Simulation summary

With HSEsol, we obtain for Ga₂AlP₂As in P3m1 a calculated widest gap near the Fermi level of 2.130 eV and a calculated gap between filled and empty levels of 2.130 eV.
With HSE06@PBE, we obtain for the neutral Si vacancy in ordered Sn₀.₅Si₀.₅O₂ in C222₁ (supercell of 24 atoms) a calculated widest gap near the Fermi level of 2.385 eV, a calculated gap between filled and empty levels of 2.385 eV, a net spin moment of the cell of 4 μB and a largest spin moment on one atom of 0.687 μB.
Calculations on TlInAl2Br8 in P-1 with rev-vdW-DF2 yield a volume of 29.7 Å³/atom.
Calculations on a (110)-oriented surface of intermetallic CoCuAl₂ in P4/mmm (t_film = 8.2 Å) with vdW-DF-cx yield a work function of 4.83 eV.
With PBE+D3(BJ), we obtain for the neutral Zr vacancy in zirconium trichloride (ZrCl₃) in P6₃/mcm (supercell of 24 atoms, under chlorine-rich conditions) a formation energy of -6.31 eV.
With GGA-PBEsol, we obtain for a Fe substitutional on Mo (next to 6 Si and 6 Ti) in zirconium titanium molybdenum silicide (ZrTi₃Mo₄Si₈) in C2 (1/8 substitution) a lattice constant a of 5.923 Å, a lattice constant b of 10.27 Å, a lattice constant c of 8.297 Å, a mean distance from the doped site to its 12 nearest neighbours of 2.700 Å and a change in volume per atom of -1.304 %.
Calculations on the neutral Ti vacancy (next to 3 C) in Ti₄In₂CN in P-3m1 (supercell of 32 atoms) with GGA-PBEsol yield a mean outward shift of the defect site's first shell of neighbours of 0.082 Å and a largest shift of a host atom of 0.082 Å.
With optB88-vdW, we obtain for a Sc substitutional on Mo (next to 6 S) in MoSSe in P-6m2 (1/8 substitution) (remark: doubtful: it includes the strain energy of another functional's geometry) a substitution energy of -0.38 eV.